{"formula": "amorphous In-Zn-O with In:Zn = 1:2", "case": "In atom (neighbours O at 2.08, 2.14, 2.15 and 2.18 Å; H at 1.87 Å; nearest metal In at 3.10 Å; 1.87 Å from the defect) at an O vacancy holding two H (charge 0; as two H on metals; the missing O was bonded to 2 In and 2 Zn; nearest metals In at 2.1 Å, Zn at 2.2 Å, Zn at 2.4 Å, In at 2.8 Å and Zn at 3.0 Å)", "xc": "r2SCAN ΔSCF", "remark": "not checked against measurements; a learned potential made the glass; includes a lasting rearrangement of the glass", "In 3d BE shift vs. mean In BE of the defect-free film [eV]": 0.04}
{"formula": "amorphous In-Zn-O with In:Zn = 1:1", "case": "In atom (with a share of the trapped electrons; neighbours O at 2.07, 2.12 and 2.35 Å; nearest metal Zn at 2.63 Å; 3.38 Å from the defect) at interstitial H (charge -1; as a hydroxyl; nearest metals Zn at 2.4 Å, Zn at 2.5 Å, Zn at 2.6 Å, Zn at 2.8 Å and In at 3.3 Å)", "xc": "LAK ΔSCF on r2SCAN geometries", "remark": "not checked against measurements; a learned potential made the glass; it may ionize in a larger cell; metals trap two of the electrons, and in HSE06 such forms are almost never as stable as charge +1; without the cell's charged background, about 0.2 eV higher per unit of positive charge", "In 3d BE shift vs. mean In BE of the defect-free film [eV]": -1.06}
{"formula": "non-crystalline In–Ga–Zn oxide with [In]:[Ga]:[Zn] = 10:1:1", "case": "In atom (with a share of the trapped electrons; neighbours O at 2.06, 2.16, 2.18 and 2.43 Å; nearest metal In at 2.85 Å; 2.09 Å from the defect) at an O vacancy holding one H (charge -1; as H on metal; the missing O was bonded to 3 In and 1 Zn; nearest metals In at 2.1 Å, In at 2.1 Å, Zn at 2.2 Å, In at 2.6 Å and Zn at 3.7 Å)", "xc": "HSE06 ΔSCF on r2SCAN geometries", "remark": "not checked against measurements; a learned potential made the glass; it may ionize in a larger cell; metals trap two of the electrons, and in HSE06 such forms are almost never as stable as charge +1; without the cell's charged background, about 0.2 eV higher per unit of positive charge", "In 3d BE shift vs. mean In BE of the defect-free film [eV]": -0.34}
{"formula": "amorphous In-Zn-O with In:Zn = 1:3", "case": "In atom (neighbours O at 2.11, 2.15 and 2.26 Å; H at 1.84 and 1.87 Å; nearest metal In at 3.18 Å; 1.74 Å from the defect) at an O vacancy holding two H (charge 0; as two H on metals; the missing O was bonded to 3 In and 1 Zn; nearest metals In at 1.7 Å, Zn at 2.3 Å, In at 2.4 Å, In at 2.7 Å and In at 3.6 Å)", "xc": "HSE06 ΔSCF on r2SCAN geometries", "remark": "not checked against measurements; a learned potential made the glass", "In 3d BE shift vs. mean In BE of the defect-free film [eV]": 0.01}
{"formula": "non-crystalline In2O3", "case": "In atom (neighbours O at 2.02, 2.06, 2.06, 2.15 and 2.47 Å; nearest metal In at 3.31 Å; 3.27 Å from the defect) at interstitial H (charge +1; as a hydroxyl; nearest metals In at 2.6 Å, In at 2.7 Å, In at 3.1 Å, In at 3.3 Å and In at 3.4 Å)", "xc": "HSE06 ΔSCF on r2SCAN geometries", "remark": "not checked against measurements; a learned potential made the glass; includes a lasting rearrangement of the glass; without the cell's charged background, about 0.2 eV higher per unit of positive charge", "In 3d BE shift vs. mean In BE of the defect-free film [eV]": 0.03}
{"formula": "amorphous In-Zn-O with In:Zn = 5:1", "case": "In atom (with a share of the trapped electrons; neighbours O at 2.13, 2.19 and 2.36 Å; nearest metal Zn at 2.66 Å; 3.1 Å from the defect) at interstitial H (charge -1; as a hydroxyl; nearest metals Zn at 2.3 Å, Zn at 2.6 Å, In at 2.7 Å, In at 2.7 Å and In at 3.0 Å)", "xc": "LAK ΔSCF on r2SCAN geometries", "remark": "not checked against measurements; a learned potential made the glass; it may ionize in a larger cell; metals trap two of the electrons, and in HSE06 such forms are almost never as stable as charge +1; includes a lasting rearrangement of the glass; without the cell's charged background, about 0.2 eV higher per unit of positive charge", "In 3d BE shift vs. mean In BE of the defect-free film [eV]": -0.25}
{"formula": "amorphous In-Ga-Zn oxide (In:Ga:Zn = 3:2:1)", "case": "In atom (neighbours O at 2.01, 2.10, 2.11 and 2.21 Å; H at 1.75 Å; nearest metal In at 3.16 Å; 1.75 Å from the defect) at an O vacancy holding two H (charge 0; as two H on metals; the missing O was bonded to 3 In and 1 Ga; nearest metals In at 2.1 Å, Ga at 2.2 Å, In at 2.4 Å, In at 2.4 Å and Ga at 3.7 Å)", "xc": "HSE06 ΔSCF on r2SCAN geometries", "remark": "not checked against measurements; a learned potential made the glass", "In 3d BE shift vs. mean In BE of the defect-free film [eV]": -0.74}
{"formula": "CuAu-type In0.5Ga0.5As", "case": "Zn-vacancy pair (ZnGa–VAs), In and Ga in alternate (001) planes (the real alloy is mostly random), charge 0, atom: In with 3 As at 2.69 to 2.75 Å and 1 In at 3.03 Å, 2.1 Å from the defect", "xc": "r2SCAN ΔSCF", "remark": "such values missed their lab check, which had only other elements; one k-point can split like atoms by about 0.3 eV", "change in indium 3d binding energy from its perfect-crystal value [eV]": -0.04, "initial-state In 3d binding-energy shift with respect to the pristine crystal [eV]": 0.07, "screening contribution to the In 3d binding-energy shift with respect to the pristine crystal [eV]": -0.11}
{"formula": "non-crystalline In–Ga–Zn oxide with [In]:[Ga]:[Zn] = 3:1:2", "case": "In atom (with a share of the trapped electrons; neighbours O at 2.08, 2.14, 2.19, 2.29 and 2.43 Å; nearest metal Ga at 2.85 Å; 2.31 Å from the defect) at an O vacancy (charge 0; the missing O was bonded to 3 In and 1 Ga; nearest metals In at 1.5 Å, Ga at 1.8 Å, In at 2.3 Å, In at 2.4 Å and Zn at 3.0 Å)", "xc": "r2SCAN ΔSCF", "remark": "not checked against measurements; a learned potential made the glass; it may ionize in a larger cell", "In 3d BE shift vs. mean In BE of the defect-free film [eV]": -0.26}
{"formula": "non-crystalline In–Ga–Zn oxide with [In]:[Ga]:[Zn] = 2:1:2", "case": "In atom (neighbours O at 2.08, 2.13, 2.20, 2.46 and 2.57 Å; H at 1.75 Å; nearest metal Ga at 3.02 Å; 1.75 Å from the defect) at an O vacancy holding two H (charge +2; as one H on metal and a hydroxyl; the missing O was bonded to 2 In and 1 Zn; nearest metals In at 1.8 Å, Zn at 2.5 Å, Zn at 2.7 Å, In at 2.8 Å and Zn at 3.2 Å)", "xc": "r2SCAN ΔSCF", "remark": "not checked against measurements; a learned potential made the glass; the structure isn't a minimum in HSE06; includes a lasting rearrangement of the glass; without the cell's charged background, about 0.2 eV higher per unit of positive charge", "In 3d BE shift vs. mean In BE of the defect-free film [eV]": 0.43}
{"formula": "non-crystalline In–Ga–Zn oxide with [In]:[Ga]:[Zn] = 2:3:1", "case": "In atom (with a share of the trapped electrons; neighbours O at 2.31, 2.39, 2.41 and 2.45 Å; nearest metal Ga at 3.32 Å; 2.78 Å from the defect) at interstitial H (charge -1; as a hydroxyl; nearest metals Zn at 2.4 Å, Ga at 2.6 Å, In at 2.7 Å, In at 2.8 Å and Ga at 3.0 Å)", "xc": "r2SCAN ΔSCF", "remark": "not checked against measurements; a learned potential made the glass; it may ionize in a larger cell; metals trap two of the electrons, and in HSE06 such forms are almost never as stable as charge +1; without the cell's charged background, about 0.2 eV higher per unit of positive charge", "In 3d BE shift vs. mean In BE of the defect-free film [eV]": -0.99}
{"formula": "a-InGaZnO4 (cooling rate 3 K/ps)", "case": "In atom (with a share of the trapped electrons; neighbours O at 2.09, 2.15, 2.29 and 2.33 Å; nearest metal In at 2.67 Å; 3.69 Å from the defect) at interstitial H (charge -1; as a hydroxyl; nearest metals Ga at 2.4 Å, Zn at 2.4 Å, In at 2.5 Å, In at 2.8 Å and Ga at 3.3 Å)", "xc": "r2SCAN ΔSCF", "remark": "not checked against measurements; a learned potential made the glass; it may ionize in a larger cell; metals trap two of the electrons, and in HSE06 such forms are almost never as stable as charge +1; includes a lasting rearrangement of the glass; without the cell's charged background, about 0.2 eV higher per unit of positive charge", "In 3d BE shift vs. mean In BE of the defect-free film [eV]": -0.56}